[optB86b-vdW on r2SCAN geometries] zirconium monocarbide (space group Fm-3m, No. 225), vacancy-mediated migration of Os, C-site substitutional–vacancy pair, vacancy also on the C site (remark: the same calculation in r2SCAN missed its lab check): E_a for diffusion at constant c_v = 1.62 eV